DFT results

formula; symmetry; theory; remark; result
La2Ge2Te; R-3m; DFT-PBEsol; without LO-TO splitting; highest zone-center phonon frequency 179 cm⁻¹
InAl3As2Sb2; Cm; PET-MAD-S 1.6 (machine-learned potential); -; volume 27.4 Å³ per atom